Simulation summary

Li2La6Y2Si6O24(O2) (P-1) / DFT (r2SCAN) / density: 4.90 g/cm³ / energy above competing phases: 28 meV/atom / cohesive energy: 6.61 eV/atom
Ag₂V₂O₇ (C2/c) / r2SCAN+U / density: 4.19 g/cm³ / energy above competing phases: 38 meV/atom
Sc2Zr3S9 (C2/m) / DFT (r2SCAN) / density: 3.35 g/cm³ / energy above competing phases: 11 meV/atom / cohesive energy: 5.62 eV/atom
NaCuSe (P4/nmm) / DFT (r2SCAN) / density: 4.90 g/cm³ / energy above competing phases: 41 meV/atom / cohesive energy: 3.22 eV/atom
CuAu-ordered In₀.₅Ga₀.₅Sb (P4̄m2) / r2SCAN+rVV10 / density: 5.63 g/cm³ / energy above competing phases: 18 meV/atom / cohesive energy: 2.99 eV/atom
NbMoNi₃Si (R3m) / DFT (r2SCAN) / density: 8.74 g/cm³ / energy above competing phases: 35 meV/atom / cohesive energy: 5.54 eV/atom / states at Fermi level: 0.88 per eV per atom
Fe₁₀BeZn (P4/mmm) / DFT (r2SCAN) / density: 7.59 g/cm³ / energy above competing phases: 37 meV/atom / cohesive energy: 4.32 eV/atom / states at Fermi level: 0.53 per eV per atom
KZnH₃ (P2₁2₁2₁) / DFT (r2SCAN) / density: 2.25 g/cm³ / energy above competing phases: -5 meV/atom / cohesive energy: 2.10 eV/atom
HfN (hafnium nitride) (P6₃/mmc) / DFT (r2SCAN) / density: 13.76 g/cm³ / energy above competing phases: 32 meV/atom / cohesive energy: 7.46 eV/atom / states at Fermi level: 0.31 per eV per atom [measured: HfN (cubic, Fm-3m): density = 13.94 g/cm³ (theoretical density), cohesive energy = 7.57 eV per atom (atomization energy from thermochemical data at 298 K)]
CsMgTeBr (P21/c) / DFT (r2SCAN) / density: 3.90 g/cm³ / energy above competing phases: 47 meV/atom / cohesive energy: 2.99 eV/atom
YAl₃C₃ (P3̄1m) / DFT (r2SCAN) / density: 3.67 g/cm³ / energy above competing phases: 153 meV/atom / cohesive energy: 5.67 eV/atom
Mg3InTe4 (Pm-3m) / DFT (r2SCAN) / density: 5.28 g/cm³ / energy above competing phases: 99 meV/atom / cohesive energy: 2.89 eV/atom / states at Fermi level: 0.14 per eV per atom
Ag₂BeSiO₄ (I4̄2d) / DFT (r2SCAN) / density: 5.59 g/cm³ / energy above competing phases: 82 meV/atom / cohesive energy: 5.04 eV/atom
PdCu3As (P21/m) / DFT (r2SCAN) / density: 9.27 g/cm³ / cohesive energy: 3.81 eV/atom / states at Fermi level: 0.391 per eV per atom
Mn₅Co₃B₃₂ (P2/m) / DFT (r2SCAN) / density: 4.60 g/cm³ / energy above competing phases: 39 meV/atom / cohesive energy: 5.86 eV/atom / states at Fermi level: 0.18 per eV per atom
La₂WMoN₆ (C2) / DFT (r2SCAN) / density: 6.47 g/cm³ / energy above competing phases: 11 meV/atom